{"formula": "alpha-tellurium(IV) oxide", "case": "palladium dopant on a tellurium site (PdTe), 1 out of 8", "xc": "RS-DDH", "remark": "doubtful", "calculated widest gap near the Fermi level [eV]": 2.070, "lab value": "undoped TeO2 (α, P41212): optical gap 3.75 eV"}
{"formula": "pyrochlore gadolinium titanate", "case": "hafnium dopant on a titanium site (HfTi), 1 out of 8", "xc": "HSE", "remark": "doubtful: the cells may differ in a second way, such as a distortion that only some of them made, so their differences needn't come from the stated change", "calculated widest gap near the Fermi level [eV]": 4.574, "calculated gap between filled and empty levels [eV]": 4.574, "lab value": "undoped Gd2Ti2O7 (cubic pyrochlore, Fd-3m): band gap 3.5 eV"}
{"formula": "Tl3ClBr2", "sg": "#164", "xc": "HSE", "volume [Å³ per atom]": 37}
{"formula": "TiGe3O8", "sg": "#47", "case": "antimony dopant on a titanium site (SbTi), 1 out of 4", "xc": "DFT-LDA", "calculated widest gap near the Fermi level [eV]": 1.210, "calculated gap between filled and empty levels [eV]": 0.000}
{"formula": "Sn5Ge9", "sg": "Cm", "case": "neutral Sn vacancy (site 2 of 5), 42-atom cell, Ge-rich", "xc": "HSE", "remark": "doubtful: it includes the strain energy of another functional's geometry", "defect formation energy [eV]": 3.1}
{"formula": "Mg2GaSbN4", "sg": "#31", "case": "sodium dopant on a magnesium site (NaMg), 1 out of 8", "xc": "PBEsol+SOC", "net spin moment of the cell [μB]": 1, "largest spin moment on one atom [μB]": 0.221, "largest orbital moment on one atom, in size [μB]": 0.001}
{"formula": "RbK2P (110) surface", "sg": "#225", "case": "11.2 Å thick film", "xc": "GGA-PBEsol", "electron affinity [eV]": 2.1}
{"formula": "SnSb4Se7", "sg": "#164", "xc": "rVV10", "calculated gap between filled and empty levels [eV]": 0.126}